[r2SCAN meta-GGA] LaRh₂Si₂N in I4/mmm, no. 139, +4.5% isotropic strain within the (100) plane: lattice parameter c = 12.26 angstrom, D_calc = 6.952 g/cm3, nearest-neighbor distance averaged over all atoms = 2.150 angstrom, shortest La nearest-neighbour distance = 2.850 angstrom, largest La–ligand distance in the first coordination shell = 2.850 angstrom, lattice strain perpendicular to the (100) planes = -4.565 %